Simulation summary

| Compound | Space group | System | Method | Remark | Result |
|---|---|---|---|---|---|
| Ba2LuPO6 | Fm-3m | +0.8% biaxial strain in the (001) plane | HSE06 | - | lowest zone-center optical phonon frequency (negative if imaginary) 134.3 cm⁻¹ |
| trigonal Ba3HfSnPbO9 | P3m1 | - | MACE-MPA-0+D3(BJ) (machine-learned potential) | - | lowest zone-center optical phonon frequency (negative if imaginary) 53.27 cm⁻¹ |
| tetragonal InSn | P4/mmm | - | SevenNet-0 (machine-learned potential) | - | lowest zone-center optical phonon frequency (negative if imaginary) 20.11 cm⁻¹ |
| triclinic NaHgBiBr3Cl3 | P1 | - | MACE-MPA-0 (machine-learned potential) | - | lowest zone-center optical phonon frequency (negative if imaginary) 21.88 cm⁻¹ |
| Ti5Nb | P-62m | - | PBEsol | - | lowest zone-center optical phonon frequency (negative if imaginary) 35.39 cm⁻¹ |
| tetragonal BaAu2Sn2 | I4/mmm | constrained to the BaAu2Ga2 lattice | PBEsol | - | lowest zone-center optical phonon frequency (negative if imaginary) 49.06 cm⁻¹ |
| hexagonal ScInS2 | P6_3/mmc | - | r2SCAN | - | lowest zone-center optical phonon frequency (negative if imaginary) 30.64 cm⁻¹ |
| tetragonal AgTl3P2Se2 | P-4m2 | - | PET-OMAD-S (machine-learned potential) | - | lowest zone-center optical phonon frequency (negative if imaginary) 34.22 cm⁻¹; orientation-averaged phonon thermal conductivity at 300 K 4.374 W/(m K); in-plane (⊥ c) lattice thermal conductivity at 300 K 4.893 W/(m K); lattice thermal conductivity in the c direction at 300 K 3.337 W/(m K); mean phonon thermal conductivity κph at 300 K, excluding phonon-isotope scattering 4.402 W/(m K) |
| rhombohedral ZnGa2Se2 | R-3m | - | PBEsol | doubtful | lowest zone-center optical phonon frequency (negative if imaginary) 15.96 cm⁻¹; direction-averaged optical dielectric constant 11.15; static refractive index n(0) averaged over directions 3.339 |
| tetragonal ZrAgGa2 | P4/mmm | - | PBEsol | - | lowest zone-center optical phonon frequency (negative if imaginary) 95.21 cm⁻¹ |
| ZnAl4Sb4S | R3m | - | PBEsol | - | lowest zone-center optical phonon frequency (negative if imaginary) 36.84 cm⁻¹ |
| rhombohedral MgHgS2 | R-3m | - | LDA | - | lowest zone-center optical phonon frequency (negative if imaginary) 81.21 cm⁻¹ |